Formula & System & Functional & Remark & Shortest C_ads–Mo_surf bond distance [Å] \\
\hline
C$_2$H$_4$ on clean Mo(110) & adsorbed without dissociation, 0.89/nm² & vdW-DF2 & at best metastable, as a reacted form is lower in r2SCAN+rVV10 & 2.25 \\